At the DFT (r2SCAN) level, CoNiP (cobalt nickel phosphide) [#216] shows a magnetic moment of 0.00 μ_B/atom.

According to a learned potential, harmonic, on a structure that the potential relaxed and DFT didn't, KYTe₂ (potassium yttrium telluride) [#166] (element: Te) has a lowest zone-center optical phonon frequency (MLIP, imaginary shown as negative) of 96 1/cm, a ML-potential frequency of the top Gamma-point phonon excluding the LO shift of 192 1/cm, a lowest vibrational wavenumber among modes that double the unit cell (machine-learned force field, negative when imaginary) of 34 1/cm, a MLIP minimum phonon frequency ω_min (negative if imaginary, otherwise 0) of 0 1/cm, a highest phonon wavenumber calculated with a machine-learning force field of 202 1/cm and a first moment of the normalised phonon DOS from a machine-learned potential of 110 1/cm.